Formula & Symmetry & System & Functional & Remark & Result \\
\hline
Mg-doped, O-deficient tetragonal Hf$_{0.25}$Zr$_{0.75}$O$_2$ (P42/nmc) with Mg on 6.25% of cation sites and compensating vacancies on 3.12% of O sites & - & stress-free, one quasi-random Zr23Hf7Mg2O62 cell & LDA & not checked against measurements & shortest edge of the pseudocubic cell 5.023 Å; middle edge of the pseudocubic cell 5.028 Å; longest edge of the pseudocubic cell 5.086 Å \\
Al$_3$Os$_2$ & I4/mmm, #139 & freestanding NW (wire axis ∥ [110], D = 0.99 nm), 25 atoms per repeat, as Al15Os10 & r²SCAN & partly reconstructed from the ideal cut; magnetic here, unlike the bulk, perhaps spuriously; functionals differ widely on its moments; another spin state competes & density of states at the Fermi level 0.423 states/(eV atom) \\
amorphous In-Ga-Zn oxide (In:Ga:Zn = 1:3:6) & - & Ga atom (neighbours O at 1.83, 1.85 and 1.92 Å; H at 1.58 Å; nearest metal Ga at 2.94 Å; 1.58 Å from the defect) at an O vacancy holding one H (charge -1; as H on metal; the missing O was bonded to 1 Ga and 3 Zn; nearest metals Ga at 1.8 Å, Zn at 2.0 Å, Zn at 2.0 Å, Zn at 2.6 Å and In at 3.3 Å) & LAK on r²SCAN geometries & such values missed their lab check; a learned potential made the glass; it may ionize in a larger cell; metals trap two of the electrons, and in HSE06 such forms are almost never as stable as charge +1 & quadrupole coupling C_Q of ⁷¹Ga 10.7 MHz; field-gradient asymmetry η 0.71 \\
vacant Al site close to the coherent, pseudomorphic Al$_{0.5}$Ga$_{0.5}$N/GaN(0001) interface & - & 1.0 Å into the Al0.5Ga0.5N from interface 2, the N face, (000-1), of GaN against Al0.5Ga0.5N, at a site bonded to 4 N & HSE & one site in one model; the defect moves or rebonds away from this site; a broken-symmetry spin state; this method missed its lab check & effective correlation energy U (charge +1) -0.04 eV \\
zircon-type O$_4$SiZr & - & Y incorporated on the Zr sublattice, charge +1, spin 1, about C1 symmetry, nucleus: O with 1 Si at 1.67 Å, 1 Zr at 2.20 Å and 1 Y at 2.61 Å, with the most spin & HSE & - & principal ¹⁷O hyperfine value (smallest in size) 19.3 MHz; principal ¹⁷O hyperfine value (middle in size) 20.0 MHz; principal ¹⁷O hyperfine value (largest in size) -118 MHz; core-polarization part of the isotropic ¹⁷O hyperfine coupling 38.6 MHz \\
clean gold (111) surface & - & ordered monolayer of the carboxylic acid C12H22O2 (R-COOH → RCOO* + ½ H2, R = undec-10-enyl), 5.49 molecules per nm², 2 per cell & rev-vdW-DF2 & this kind of calculation missed its lab check; such changes were mostly too negative; without the herringbone reconstruction & change in work function on coating -0.67 eV \\
atomic Cl adsorbed on Si-terminated MnP-type RhSi(011) (axes b < a < c) precovered with 12.6 Si per nm² & - & 1.58 nm² cell & rev-vdW-DF2 & this method missed its lab check on clean surfaces; the surface itself rearranges; the search may have missed a lower arrangement of the layer & adsorption energy (negative if bound) -3.54 eV; change in adsorption energy from the clean surface (positive if weaker) 0.09 eV \\
bare MgO(100) surface with no adsorbates & - & band of the rock of CH3 bonded to Mg and Si (mixed with the rock of CH3 bonded to Si; the lower in wavenumber of 2 such; 2 modes per cell) at the reacting site after the step SiMe3(NMe2) → SiMe3* + NMe2*, 1.4 nm² cell & r²SCAN+rVV10 & not checked against measurements; the product may have lower forms & infrared intensity (per cell, field normal to the surface) 0.4 km/mol \\
AlN(0001) with 3/4 ML of F (1 ML = one per top-layer Al atom) & - & O atom (bonded to C, and to Al of the surface) of intact adsorbed acetic acid, coverage 1.00 per nm² & r²SCAN ΔSCF on r²SCAN+rVV10 geometries & not checked against measurements; the slab has an unscreened polarization field; a bond of the surface opens & core-level O 1s binding-energy shift (relative to O bonded to C in gaseous AcOH) 1.92 eV; initial-state part of the O 1s shift (relative to O bonded to C in gaseous AcOH) 3.46 eV; final-state (screening) part of the O 1s shift (relative to O bonded to C in gaseous AcOH) -1.54 eV \\
a-SiO$_2$ with 4.1 surface OH sites per nm² & - & band of the Si-O stretch of OH bonded to Si (mixed with the bend of OH bonded to Si; motion of the slab's own bonds; one mode per cell) at the reacting site after the step O-H* + (O)2MoCl3* → (O)3MoCl2* + HCl (earlier: MoCl5 binds at O-H and loses Cl as HCl, then the grafted group loses Cl as HCl to another O-H), 1.5 nm² cell & GGA-PBEsol & not checked against measurements; one small patch, and a learned potential made the glass; the product may have lower forms & infrared intensity (per cell, field normal to the surface) 3.6 km/mol \\
bare wurtzite ZnO(10-10) & - & reaction H2 → H* + H* (dissociative adsorption), 1.34 nm² cell & r²SCAN+rVV10 & a product with both H on O may be much lower & change in the cell's outward dipole (with the products adsorbed, from the surface before the step) 0.00 e Å \\
HfO2 on Si(001) & - & Si atom (bonded to 1 H at 1.51 Å, 1 O at 1.67 Å and 2 Si at 2.34 to 2.37 Å; bonded to the added H; 0.5 Å into the Si from the interface) at an O vacancy with added 2 H (charge 0; at the interface) in a stack & HSE06 ΔSCF & atoms' shifts narrowly missed their lab check; one small model of the interface; the frozen core made Si's shifts 12% too large in test molecules & core-level Si 2p binding-energy shift (relative to the same atom without the defect) -0.61 eV \\
SiHCl$_3$/MoSi$_2$(112) adsorption system (tetragonal phase, Si-terminated, 16.9 Si/nm² preadsorbed) & - & 1.24 nm² cell & optB88-vdW//rev-vdW-DF2 & the same calculation in rev-vdW-DF2 missed its lab check on clean surfaces; the surface itself rearranges; the layer rearranges into a lower form than its reference; the layer has a lower arrangement that the search missed & adsorption energy (negative if bound) -0.54 eV; change in adsorption energy from the clean surface (positive if weaker) -0.04 eV \\
OC(O)CHC(O)O(ads) → OC(O)CHCO(ads) + O(ads) on the Pt(111) surface & - & - & harmonic transition-state theory on RPBE//rev-vdW-DF2 & - & log10 of the forward rate constant in s⁻¹ (200 °C) 3.2; log10 of the forward rate constant in s⁻¹ (300 °C) 4.9; log10 of the forward rate constant in s⁻¹ (400 °C) 6.2; log10 of the backward rate constant in s⁻¹ (300 °C, per site at unit coverages) 3.6 \\
Al$_7$InN$_8$ & Cm, #8 & Pd incorporated on the Al sublattice, an ordered alloy, on the 2a site with 4 N neighbours at a mean 1.91 Å & r²SCAN & - & distance from the Pd atom to its nearest neighbour, N (charge +2) 2.00 Å; displacement of the Pd atom from the lattice site (charge +2) 0.01 Å; distance from the Pd atom to its nearest neighbour, N (charge +1) 2.02 Å; displacement of the Pd atom from the lattice site (charge +1) 0.02 Å; distance from the Pd atom to its nearest neighbour, N (charge 0) 2.12 Å; displacement of the Pd atom from the lattice site (charge 0) 0.04 Å \\
amorphous Ga-Zn mixed oxide with a molar Ga-to-Zn ratio of 5:1 & - & Ga atom (bonded to 6 O at 1.93 to 2.25 Å), defect-free, quenched sample 6 & LAK on r²SCAN geometries & such values missed their lab check; a learned potential made the glass & quadrupole coupling C_Q of ⁷¹Ga 13.6 MHz \\
the aqueous cleavage of the Si-O bond of SiF3-OAl(OH)3⁻ (a cluster model of a silicate of Al) by OH⁻ & - & 3 further explicit waters, etchant at 1 mol/L, associative path & PBE0-D3(BJ)/SMD//B3LYP-D4 & this method missed its lab check; the change with temperature is unreliable; continuum solvation is poor at so high a charge; the metal has fewer neighbors than in many solids, so may react far more easily than its film; the metal may hold too few waters; forms with a further bridge, which can be much lower, were left out & log10 of the Eyring rate per bond in s⁻¹ (80 °C, 1 mol/L of etchant) 1.7 \\
vacancy-compensated Lu-doped HfO$_2$ (monoclinic, P21/c) with 6.25% Lu on cation sites and 1.56% vacancies on O sites & - & clamped to the polar phase's (111) plane at 0% biaxial strain, in its own lowest orientation, one quasi-random Hf30Lu2O63 cell & HSE06 on r²SCAN+rVV10 geometries & not checked against measurements; the monoclinic phase is strongly distorted & energy relative to the polar Pca21 film 15.0 meV per formula unit \\
cation-codoped polar orthorhombic HfO$_2$ containing La (6.25% of cation sites) and Ta (6.25% of cation sites) & - & (001) film at -2% biaxial strain, one quasi-random Hf28La2Ta2O64 cell, uniform polarization reversal with the polar and spacer layers swapping roles & GGA-PBEsol & not checked against measurements & switching barrier 57.9 meV per formula unit; energy of the reversed state relative to the start, with the dopants left in place -3.1 meV per formula unit; spontaneous polarization (half the charge switched along c) 57.9 μC/cm² \\
HfF$_4$ (amorphous) & - & ligand transfer F* + AlCl(CH3)2 → CH3* + AlFCl(CH3), which hands CH3 to a top Hf atom (originally bonded to 6 F), 1.39 nm² cell & r²SCAN+rVV10 & one site of one small amorphous model & Bader charge of the reacting F atom at the transition state -0.85 e; Bader charge of the reacting Hf atom at the transition state 2.79 e; Bader charge of the reacting Al atom at the transition state 2.48 e; Bader charge of the reacting C atom at the transition state -0.69 e \\
Si(100)-(2×1), with one H on each dimer atom & - & etch step (*Si)2(*SiH)SiH + Br(g) → (*Si)2(*SiH)Si• + HBr(g) (Br• taking H), 1.18 nm² cell & r²SCAN+rVV10 & this method missed its lab check on barriers; a barrierless path may exist; a lower path may exist; semilocal DFT tends to lower or remove radicals' barriers; the saddle may be that of another motion; without the halogen atom's spin-orbit coupling & transition-state energy (relative to the separated reactants) -0.81 eV \\
amorphous InGaZnO4 of low density (4.75 g/cm³) & - & Ga atom (bonded to 4 O; to 5 O without the defect; 2.40 Å from the defect) at an O vacancy (charge +2; the missing O was bonded to 3 In and 1 Ga; nearest metals In at 2.0 Å, In at 2.2 Å, Ga at 2.4 Å, In at 2.8 Å and Zn at 3.6 Å) & r²SCAN & not checked against measurements; a learned potential made the glass; includes a lasting rearrangement of the glass; without the cell's charged background, about 0.2 eV higher per unit of positive charge; with the core hole its sign may differ & initial-state Ga 1s binding-energy shift (relative to its element's mean in the defect-free film) -0.21 eV; initial-state Ga 1s binding-energy shift (relative to the same atom without the defect) -0.23 eV \\
O_As substitutional at a three-Ga-backed As dangling-bond site near the HfO$_2$/GaAs(110) interface & - & 1.1 Å into the GaAs from interface 2, the lower (110) face of GaAs against HfO2 & HISS & one site in one model; shallow levels aren't counted; the defect moves or rebonds away from this site; includes a wider rearrangement of the stack & stable charge with the Fermi level at the VBM of GaAs 0.00 e; stable charge with the Fermi level at the CBM of GaAs -2 e \\
HfO$_2$ & Pca2$_1$, #29 & defect pair of Ta incorporated on the Hf sublattice and Sc incorporated on the Hf sublattice, charge +1, spin 1/2, about C1 symmetry & PBEsol on HSE06 geometries & the electron may be partly the host's own & net spin on all the Hf atoms -0.03 electrons; net spin on all the O atoms 1.04 electrons; net spin on all the Sc atoms -0.01 electrons; net spin on all the Ta atoms 0.00 electrons \\